PET-OMAD-S (machine-learned potential) gives ordered InP₀.₅As₀.₅ in P-4m2 a relative energy E_rel (reference: R3m ordering) of -1.634 meV per atom.
PET-MAD-S 1.6 (machine-learned potential) predicts that InGaN2 in F-43m has a relative energy E_rel (reference: R3m ordering) of -0.473 meV per atom.